Computed values

formula, symmetry, case, functional, remark, result
gas-phase dissociative electron attachment e⁻ + HfCp2(OMe) → HfCp(OMe) + Cp⁻, -, -, ωB97M-V//ωB97X-D3(BJ), not checked against measurements; spin-contaminated, thermodynamic energy threshold E_thr at 0 K 2.54 eV
"hydroxylated β-Ga2O3(010) surface (5.8 terminal OH nm⁻², 5.8 bridging OH nm⁻²) after substitution of Br for 11.6 OH nm⁻²", -, 1.37 nm² cell, r2SCAN+rVV10, "a rebuilt layer, which a real surface needn't reach; from a provisional projection", "initial-state average ICOHP of the back bonds to O left unbroken, for surface Ga that gains 1 added Br neighbours -5.53 eV; back-bond strength as mean ICOHP after modification, intact Ga–O bonds of surface Ga bonded to 1 added Br -5.50 eV"
gas-phase reaction SeH(SiMe3) → SeH + SiMe3, -, -, PBE0-D3(BJ), -, BDE_298 338.3 kJ mol⁻¹; ΔS of reaction at T = 298 K and p = 1 bar 144 J/(mol K)
an isolated pair of neutral Hf and Pb atoms, -, "lowest electronic state found, relative to the separate atoms", scalar-relativistic CCSD(T), "not checked against measurements; lacks spin-orbit coupling, which matters here", E_int at R = 2 Å 3.414 eV; E_int at R = 2.2 Å -0.176 eV; E_int at R = 2.4 Å -1.660 eV
isolated system of one neutral rhodium atom and one neutral bismuth atom, -, "lowest electronic state found, classical scattering by the repulsive part of the potential, Bi striking Rh at rest, by laboratory energy", scalar-relativistic r2SCAN, not checked against measurements, Sn at 303 eV 772 eV Å²; Sn at 909 eV 1530 eV Å²; Sn at 3031 eV 2920 eV Å²; Sn at 9092 eV 4910 eV Å²
SiGe (F-43m) with Sb on 3.7% of the Ge sites (8.7×10²⁰ cm⁻³), -, "ordered alloy, periodic array of neutral dopants, at the undoped r2SCAN lattice, no spin-orbit coupling", LAK on r2SCAN geometries, not checked against measurements, free electrons per dopant 1
CH3CC(O)CHC(a) → CH3C(a) + CCHCO(a) on the ruthenium (0001) surface, -, -, RPBE//rev-vdW-DF2, -, activation energy from the adsorbed reactant 0.40 eV
TiSi2, Fddd, "free-standing wire, 0.44 nm across and running along [010],, with a the shortest axis and c the longest, 9 atoms per repeat, as Ti3Si6", RPBE on rescaled r2SCAN geometries, partly reconstructed from the ideal cut, max. site magnetic moment 0.43 μB; lowest site magnetic moment (largest moment taken as positive) -0.43 μB; sum of local magnetic moments per 9-atom cell 0.00 μB